* Pb₂TiSnO₆ in Pmm2, No. 25: PBEsol directionally averaged hole effective mass (harmonic mean) 0.663 m0